Computed values

## WC (P6̄m2), diffusion of interstitial Ir
r²SCAN results
remark: not checked against measurements
migration energy in the (001) plane: 0.91 eV
upper bound on the migration barrier for three-dimensional diffusion: 3.61 eV
transition-state solution energy of Ir, highest saddle, vs. elemental bulk Ir: 12.55 eV

## Si₀.₅Ge₀.₅(100)(2×1) with two Cl per dimer (one on each atom), etch step (*Si)SiCl3 + HCl(g) → *SiH + SiCl4(g) (HCl breaking the last Si-Si back bond; once the site has reacted with 2 HCl), Si–Cl = 2.04/2.04/2.04 Å and Si–Si = 2.38 Å at the reacting Si before scission of its 2.38 Å bond, 1.22 nm² supercell
HSE06-D3(BJ)//r2SCAN+rVV10 results
remark: includes the strain of a crowded layer; its k-points omit Γ, so the gap may be too wide; one random arrangement of the alloy
theoretical initial thin-slab band gap including surface states: 2.07 eV
HOMO level of the slab before the etch step (E_vac = 0): -6.56 eV
energy of the lowest unoccupied state of the initial slab, referenced to vacuum: -4.49 eV
theoretical thin-slab band gap including surface states at the transition state: 1.56 eV

## a-HfO₂/a-Al₂O₃ stack, O atom (bonded to 3 Al at 1.77 to 1.83 Å; 2.4 Å from the defect's centre; 3.8 Å into the amorphous Al2O3 from the interface) at an O vacancy (charge +2; 3.1 Å into the amorphous Al2O3 from the interface) in a stack
PBEsol ΔSCF on HSE06 geometries results
remark: atoms' shifts narrowly missed their lab check; one small model of the interface; atoms move off their sites; the defect has rebonded away from its first site
EB − ⟨EB⟩ for O 1s (average taken inside the amorphous Al₂O₃ without the defect): 1.21 eV
initial-state component of the O 1s binding-energy shift, referenced to the average peak position inside the pristine a-Al₂O₃: 0.90 eV
O 1s binding energy shift arising from final-state effects, relative to the average line inside the amorphous Al₂O₃ in the absence of the defect: 0.31 eV

## CH₃CNCH on Co/Si-terminated CoSi₂(110)
optB88-vdW//rev-vdW-DF2 results
remark: the same calculation in rev-vdW-DF2 missed its lab check
E_f [CH₄(g)/NH₃(g)/H₂(g) reference]: 3.18 eV

## ZnTe, Agᵢ defect
r2SCAN+rVV10 results
remark: the guest may have taken a host atom's site
Q_Bader(Ag), q = -1: 0.08 e

## interfacial F in the Al(111)/Ti-TiN(111) coincidence interface (Ti-terminated TiN), substitutional at the Al site under greatest compression, 0.90 nm² per solute, 13:12 supercell matching, rotation 16.1°, in-plane strain in TiN of -1.7% and -1.7%
r²SCAN results
remark: not checked against measurements; an idealized interface, with no sites tried inside the TiN; the solute relaxes over 1 Å off that site
segregation energy from its most stable form, off the lattice sites beside an empty Al site, in bulk Al (negative if bound): -0.30 eV

## reaction of Ta(OH)F₄ with H₂O to form Ta(OH)₂F₃ and HF in the gas phase
transition-state theory with Eckart tunneling on PBE0-D3(BJ)//ωB97X-D3(BJ) results
remark: the same calculation in ωB97M-V missed its lab check on rates
log₁₀ of the rate coefficient in cm³ molecule⁻¹ s⁻¹ at 100 °C in the high-pressure limit: -15.5
log₁₀ of the rate coefficient in cm³ molecule⁻¹ s⁻¹ at 200 °C in the high-pressure limit: -15.0
log₁₀ of the rate coefficient in cm³ molecule⁻¹ s⁻¹ at 300 °C in the high-pressure limit: -14.7
log₁₀ of the rate coefficient in cm³ molecule⁻¹ s⁻¹ at 400 °C in the high-pressure limit: -14.5

## a-La₂Si₂O₇, reaction La-O + H2S → La-SH + H-O of one molecule with one La-O bond, at one 2.64 Å bond picked for a low transition state and for a low product, with the attacked La bonded to 9 O, and the leaving O to 3 La at angles of 95° and 138° to the bond, before the molecule comes
r2SCAN+rVV10 results
remark: a learned potential made the glass
partial charge of the attacked lanthanum from Bader analysis: 2.23 e
AIM charge on the departing oxygen atom: -1.31 e

## amorphous phase of In-Ga-Zn-O with 1:1:2 cation stoichiometry, O atom (bonded to 1 Ga and 2 Zn; 3.23 Å from the defect) at an O vacancy holding one H (charge -1; as H on metal; the missing O was bonded to 1 Ga and 2 Zn; nearest metals Zn at 1.6 Å, Ga at 1.7 Å, Zn at 2.1 Å, Zn at 3.2 Å and Ga at 3.3 Å)
HSE06 on r2SCAN geometries results
remark: such values missed their lab check; a learned potential made the glass; it may ionize in a larger cell; metals trap two of the electrons, and in HSE06 such forms are almost never as stable as charge +1
¹⁷O QCC (C_Q): 4.92 MHz

## HfZrO4 (Pc), La on Zr's site next to N on O's site, polar orthorhombic phase, Hf and Zr in alternate (001) planes, charge +1, spin 1/2, on the O site with 2 Hf and 2 Zr at a mean 2.19 Å, about C1 symmetry, nucleus: N with 1 O at 1.35 Å, 1 Hf at 2.14 Å, 1 Zr at 2.17 Å and 1 La at 2.67 Å, part of the defect and with the most spin
HSE results
isotropic part of the nitrogen-14 hyperfine tensor: 24.9 MHz
¹⁴N anisotropic hyperfine constant b (A∥ = a + 2b): 35.6 MHz
quadrupolar coupling constant CQ for nitrogen-14: -6.10 MHz
electric field gradient asymmetry parameter: 0.72
Voronoi spin population of the atom: 0.667 electrons
site-projected net spin of s character (PAW sphere): 0.017 electrons

## one W atom adsorbed on two Zn monolayers grown pseudomorphically on Cu(100)
r2SCAN+rVV10 results
remark: this method missed its lab check on metal adatoms; a lower site may have been missed; the adatom is metastable, as it's lower once it enters or rearranges the surface; the adatom is partly embedded, or the surface buckles under it; functionals disagree on its spin; the added element's arrangement is assumed
adsorption energy referenced to the isolated gas-phase atom (negative if bound): -3.851 eV

## aqueous-phase scission of the yttrium–oxygen bond in Y(OH)F(H₂O)-OY(OH)₂(H₂O) (a molecular model for Y₂O₃) by the HF₂⁻ ion, with 3 extra explicit water molecules and 1 M etchant, route where the new group first attaches to the metal
r2SCAN-D4/SMD//B3LYP-D4 results
remark: this method missed its lab check; the metal has fewer neighbors than in many solids, so may react far more easily than its film; the metal may hold too few waters; ωB97M-V's barriers on metals are below measured ones; forms with a further bridge, which can be much lower, were left out
activation free energy at 25 °C (largest rise from the reactants or any earlier minimum): 47.0 kJ mol⁻¹
log10 of the per-bond transition state theory rate in s⁻¹ at 25 °C in 1 M etchant: 4.6

## amorphous phase of In-Ga-Zn-O with 1:4:1 cation stoichiometry, O atom (neighbours Ga at 1.84 Å (which has 5 O), Ga at 1.89 Å (5 O), Ga at 2.01 Å (6 O)), undefected host, quenched structure no. 3
HSE06 ΔSCF on r2SCAN geometries results
remark: not checked against measurements; a learned potential made the glass
O 1s core-level binding energy shift relative to the O average in the defect-free film: -0.41 eV

## amorphous phase of In-Ga-Zn-O with 2:3:1 cation stoichiometry, interstitial H (charge +1)
r²SCAN results
remark: not checked against measurements; a learned potential made the glass; with the core hole its sign may differ; some sites aren't minima in HSE06; some sites include a lasting rearrangement of the glass
site-to-site 1σ variation in the initial-state O 1s CLS for 34 sites, each an average over O within 4 Å of the defect other than hydroxyl O, relative to the same atoms without the defect: 0.07 eV

## monoclinic HfO₂(001) hydroxylated to 7.6 bridging OH/nm², reaction O-H* + O-Ta(NtBu)(NEt2)2* → (O)2Ta(NtBu)(NEt2)* + HNEt2 (later ligand exchange; following O-H* + Ta(NtBu)(NEt2)3 → O-Ta(NtBu)(NEt2)2* + HNEt2; the grafted Ta is bonded to two O and one OH of the surface), A_cell = 1.06 nm²
rev-vdW-DF2//r2SCAN+rVV10 results
remark: not checked against measurements
energy of the separated products relative to the initial state: 1.46 eV
reaction energy to the separated products, at the best site found: 0.88 eV
ΔE_rxn to the adsorbed products, prior to product desorption: -0.13 eV
desorption energy of the gaseous byproduct: 1.58 eV

## AlN, Si_Al–Va_N pair, charge -1, spin 1/2, about Cs symmetry, nucleus: Al with 4 N at 1.86 to 1.90 Å, 5.24 Å from the atom with the most spin, mean of 2 alike
DD-PBE0 on HSE06 geometries results
aluminum-27 nuclear quadrupole coupling eQV_zz/h: -2.43 MHz
Voronoi spin population of the atom: 0.010 electrons

## the aqueous cleavage of the Si-N bond of Si(OPO(OH)2)(OH)2-NHSiH3 (a cluster model of nitride in phosphoric acid) by HF with HCl, 3 further explicit waters, etchant at 1 mol/L, its parts already together, associative path
PBE0-D3(BJ)/SMD//B3LYP-D4 results
remark: this method missed its lab check; the change with temperature is unreliable; ωB97M-V's Si-N barriers are far below those from measured etch rates
decadic logarithm of the Eyring–Polanyi rate per bond in s⁻¹ at 80 °C with the pre-formed etchant complex at 1 mol dm⁻³: 9.6

## amorphous AlOF, ligand transfer F* + Zn(C2H5)2 → C2H5* + ZnF(C2H5), which hands C2H5 to a top Al atom (originally bonded to 4 F and 2 O), 1.39 nm² slab cell
HSE06-D3(BJ)//r2SCAN+rVV10 results
remark: not checked against measurements; one site of one small amorphous model; the starting site has a lower form
energy of the most strongly bound state found relative to the separated reactants: -1.38 eV

## amorphous In-Ga-Zn oxide (In:Ga:Zn = 3:2:1), In atom (bonded to 6 O at 2.10 to 2.36 Å), defect-free, quenched sample 8
r²SCAN results
remark: such values missed their lab check, which had only other elements; a learned potential made the glass
C_Q (e²qQ/h) of ¹¹⁵In: 243 MHz
quadrupolar asymmetry parameter ηQ: 0.16

## amorphous In-Ga oxide (In:Ga = 3:1), O atom (bonded to 4 In; to 3 In without the defect; 3.99 Å from the defect) at interstitial H (charge -1; as a hydroxyl; nearest metals In at 2.5 Å, In at 2.6 Å, In at 2.8 Å, In at 3.0 Å and In at 3.3 Å)
LAK on r2SCAN geometries results
remark: such values missed their lab check; a learned potential made the glass; it may ionize in a larger cell; metals trap two of the electrons, and in HSE06 such forms are almost never as stable as charge +1
¹⁷O QCC (C_Q): -2.33 MHz

## a-InGaO (In:Ga = 1:2), Ga atom (bonded to 5 O; to 4 O without the defect; 3.73 Å from the defect) at an O vacancy (charge +2; the missing O was bonded to 3 Ga; nearest metals Ga at 2.0 Å, Ga at 2.1 Å, Ga at 2.2 Å, In at 3.2 Å and Ga at 3.7 Å)
r²SCAN results
remark: not checked against measurements; a learned potential made the glass; includes a lasting rearrangement of the glass; without the cell's charged background, about 0.2 eV higher per unit of positive charge; with the core hole its sign may differ
initial-state Ga 1s binding energy relative to the average for gallium in the defect-free film: 0.54 eV
Ga 1s BE shift (initial state only, same atom, defective minus pristine): 0.03 eV

## polar o-Hf₀.₅Zr₀.₅O₂ with 6.25% of the cations replaced by Li and 4.69% of the O sites left vacant as compensation, zero external stress, single Hf₁₅Zr₁₅Li₂O₆₁ SQS cell, concerted ferroelectric switching by O migration across the cation layers via Pbcm
GGA-PBEsol results
remark: not checked against measurements; the polar phase is strongly distorted
polarisation switching barrier: 163.5 meV per formula unit
ΔE(reversed − initial), same dopant site occupancy: 24.7 meV per formula unit
spontaneous polarisation along c, taken as half the switched charge: 70.5 μC cm⁻²

## equilibrium between [Ce(C₂H₄O₂)(OH)(H₂O)₇]³⁺ and [Ce(C₂H₃O₂)(OH)(H₂O)₆]²⁺ + H₂O + H⁺ in water, ligand, in any protonation state: acetate
PBE0-D3(BJ)/SMD//B3LYP-D4 with no outer waters and a literature proton hydration energy results
remark: the same calculation in ωB97M-V/SMD missed its lab check; the method's mean absolute error on like measurements is 4.1 log units
−log Ka at 25 °C: -6.2

## a shorted capacitor of polar (Pca21) Hf0.5Zr0.5O2 (001) between O-ended RuO2(100) electrodes, 8 cation planes thick, ordered alloy, rutile RuO2 strained to fit the film, abrupt single-domain model, polarization counted from cubic fluorite, with 1/2 O removed and 1/2 F added for each outermost cation at its top interface
RPBE on r2SCAN+rVV10 geometries results
remark: not checked against measurements; an electrode reconstructed; sensitive to spin
ΦBn(P↑) − ΦBn(P↓), averaged over both interfaces: 0.30 eV

## gaseous SnMe(NH2), name: amido(methyl)tin
G0W0@ωB97X-D3(BJ)//ωB97X-D3(BJ) results
remark: not checked against measurements
ionisation energy of occupied level 8, counted from the highest, degenerate levels grouped: 25.8 eV

## thermal Ni ALD on Ni(111) with Ni(tmeda)Cl₂ as the precursor and HCHO as the co-reactant, doses: 10 Pa for 2 s then 100 Pa for 10 s, with 5 s purges, tmeda: tetramethylethylenediamine
a mean-field microkinetic model on rev-vdW-DF2 (worse than guessing on published processes) results
remark: this model missed its lab check; may miss an oxide, with no Hubbard U; the model has no sink for the precursor's carbon, so any that stays limits growth; self-limited growth, with solid C favoured
net growth per cycle (GPC) of Ni at 400 °C: 3.2 atoms/nm²

## NH₃-promoted aqueous hydrolysis of the Si-Si bond of Si(SiH₃)₂F-SiH₃ (Si cluster model), associative pathway, 3 additional explicit waters, etchant concentration 1 mol/L
B3LYP-D4/C-PCM results
remark: this method missed its lab check
rise in G at 25 °C evaluated between the same two points as the ωB97M-V barrier: 64.4 kJ mol⁻¹

## the reactant complex of the gas-phase protolysis Ti(CH3CH(CH3)O)4 + CH3OH → Ti(CH3CH(CH3)O)3(CH3O) + CH3CH(CH3)OH, singlet
PW6B95-D3(BJ)//ωB97X-D3(BJ) results
remark: not checked against measurements
ΔH(298 K) relative to separated reactants: -30.9 kJ mol⁻¹

## wurtzite-type Zn₀.₆₇Mg₀.₃₃O containing 8.33 at.% substitutional selenium on an anion basis, no applied stress, one quasirandom Zn₃₂Mg₁₆O₄₄Se₄ supercell, lowest-energy route found for polarity inversion of 48 f.u., path unconstrained
r2SCAN+rVV10 results
remark: not checked against measurements
polarisation switching barrier: 54.3 meV per formula unit

## a-Si:H supercell of composition H₁₂Si₁₀₈ (hydrogen atomic fraction 10%), reaction Si-H + CH3OH → Si-OCH3 + H2 of one molecule with one Si-H bond, one bond (d = 1.49 Å) picked for its low-lying product, attacked Si with 1 H and 3 Si neighbours, leaving H with 1 Si neighbours
r2SCAN+rVV10 results
remark: barely checked against measurements; a learned potential made the glass; some cells of the glass have a lower form; probably about 0.2 eV too low, to judge by coupled cluster on molecules
transition state energy ETS (referenced to the free gas and pristine glass): 1.17 eV

## GaAl7N8 (Cm), Re on Al's site, an ordered alloy, on the 4b site with 4 N neighbours at a mean 1.89 Å
r2SCAN with HSE06 band edges results
remark: such peaks were too low in GaN
luminescence peak if a centre of charge +2 captures an electron radiatively: 2.15 eV

## hydroxylated α-Al₂O₃(0001) surface with 15.3 bridging OH groups per nm², band of the O-H stretch of OH bonded to two Al (one mode per cell) at the reacting site after the step O-H* + Ru(EtCp)2 → O-Ru(EtCp)* + EtCpH, 1.4 nm² per periodic cell
GGA-PBEsol results
remark: the product may have lower forms
avg. bond length (stretching bonds): 0.972 Å